With r2SCAN+rVV10, we obtain for SnSb2Te4 (space group R-3m, No. 166) (+2.4% biaxial strain in the (0001) plane, other dimensions held) a strain energy per atom of 10.87 meV per atom and an average of the two in-plane principal stresses (tension taken as positive) of 2.099 GPa. Calculations on Ag5Al (space group P4/mmm) (-0.75% uniaxial strain along [100]) with EAM (force field) yield a strain energy per atom of 0.273 meV per atom and an axial stress under uniaxial loading (tensile positive) of -0.697 GPa. With LDA, we obtain for wurtzite zinc sulfide (space group P6_3mc, No. 186) (+2.4% uniaxial strain along [11-20]) a strain energy per atom of 3.139 meV per atom and an axial stress under uniaxial loading (tensile positive) of 2.163 GPa. With r²SCAN, we obtain for bismuth oxytelluride (space group I4/mmm, No. 139) (-0.8% biaxial strain in the (110) plane) a strain energy per atom of 1.273 meV per atom and an average of the two in-plane principal stresses (tension taken as positive) of -1.282 GPa. With LDA, we obtain for ordered Hf0.5Zr0.5S2 (space group C2/m, No. 12) (-4.5% uniaxial strain along [010]) a strain energy per atom of 21.08 meV per atom and an axial stress under uniaxial loading (tensile positive) of -7.164 GPa. Calculations on CdI2-type SiS2 (space group P-3m1) (+1.5% biaxial strain in the (0001) plane) with MACE-MPA-0+D3(BJ) (machine-learned potential) yield a strain energy per atom of 7.100 meV per atom and an average of the two in-plane principal stresses (tension taken as positive) of 3.991 GPa. With PET-OMat-S+D3(BJ) (machine-learned potential), we obtain for Ba3PtO4 (space group I4/mmm, No. 139) (-0.5% biaxial strain in the (001) plane) a strain energy per atom of 0.858 meV per atom and an average of the two in-plane principal stresses (tension taken as positive) of -1.511 GPa. Calculations on Ba2Cu3AgO4 (space group C2/m) (-1% uniaxial strain along [010]) with GGA-PBEsol yield a strain energy per atom of 0.432 meV per atom and an axial stress under uniaxial loading (tensile positive) of -0.845 GPa. With GGA-PBEsol, we obtain for PbTe (space group P63/mmc) (-1.2% biaxial strain in the (11-20) plane) a strain energy per atom of 1.630 meV per atom and an average of the two in-plane principal stresses (tension taken as positive) of -0.617 GPa. Calculations on Cd2HgZnSe3S (space group Pmm2, No. 25) (+2.4% biaxial strain in the (001) plane, other dimensions held) with PET-MAD-S 1.6 (machine-learned potential) yield a strain energy per atom of 9.936 meV per atom and an average of the two in-plane principal stresses (tension taken as positive) of 2.380 GPa. Calculations on Cd3ZnSeTe3 (space group R3m, No. 160) (-1.5% biaxial strain in the (10-10) plane) with SevenNet-0 (machine-learned potential) yield a strain energy per atom of 2.198 meV per atom and an average of the two in-plane principal stresses (tension taken as positive) of -0.745 GPa. With WC, we obtain for RbAuC2 (space group P4/mmm) (-3% uniaxial strain along [001]) a strain energy per atom of 33.94 meV per atom and an axial stress under uniaxial loading (tensile positive) of -14.98 GPa. With SevenNet-0 (machine-learned potential), we obtain for alpha-tungsten carbide (+0.8% uniaxial strain along [0001]) a strain energy per atom of 1.311 meV per atom and an axial stress under uniaxial loading (tensile positive) of 5.005 GPa. Calculations on Mg2Zn3S3Te2 (space group R3m, No. 160) (+2% uniaxial strain along [1-100], other dimensions held) with GGA-PBEsol yield a strain energy per atom of 2.660 meV per atom and an axial stress under uniaxial loading (tensile positive) of 1.753 GPa. With rVV10, we obtain for BiTeF (space group P3m1, No. 156) (-0.8% uniaxial strain along [11-20]) (remark: doubtful: it relaxed to a cell whose proportions differ from the given one's by over 8%) a strain energy per atom of 0.290 meV per atom and an axial stress under uniaxial loading (tensile positive) of -0.450 GPa. With SevenNet-l3i5 (machine-learned potential), we obtain for Cs3RbCu2P2 (space group Pm, No. 6) (-3.6% biaxial strain in the (100) plane, other dimensions held) (remark: doubtful: it relaxed to a cell whose proportions differ from the given one's by over 8%) a strain energy per atom of 11.21 meV per atom and an average of the two in-plane principal stresses (tension taken as positive) of -1.712 GPa.